{"formula": "C₂H₃AgClN", "sg": "P2₁/m", "case": "at 1.5 GPa", "xc": "HSE06+D3", "maximum distance from Ag to its first-shell neighbors [Å]": 2.044, "relative volume change [%]": -9.829}
{"formula": "Bi₂Si₃O₉", "sg": "P6₃/m", "case": "at 2 GPa", "xc": "r2SCAN meta-GGA", "CBM effective mass [mₑ]": 0.90}
{"formula": "NaC₉H₇O₇", "sg": "P-1", "case": "-1.5% uniaxial strain along [001], other dimensions held", "xc": "r2SCAN meta-GGA", "lowest zone-centre optic mode frequency (negative when imaginary) [1/cm]": 55.15, "one-third of the trace of the high-frequency dielectric tensor": 2.638, "n∞ (orientational average)": 1.624}
{"formula": "B₂Al₂NP₃", "sg": "P3m1", "xc": "DFT (PBEsol)", "mean atomic volume [A^3/atom]": 13}